Ru2IrO6 in P-3m1, (0001) surface, 8.2 Å film | DFT (LDA) | work function 5.73 eV
(110) CaMgGa2 surface in Fm-3m, 9.8 Å slab | DFT (LDA) (remark: doubtful) | work function 3.04 eV